formula  space group  method  direction-averaged hole mass m$_{h}$ (harmonic mean) [m_0]  Voigt–Reuss–Hill shear modulus [GPa]  Young's modulus (Voigt–Reuss–Hill average) [GPa]  ν$_{H}$  longitudinal acoustic velocity (polycrystalline average) [km/s]
Ga2SSeTe  Cc  PBEsol  0.457  18.65  46.01  0.233  3.340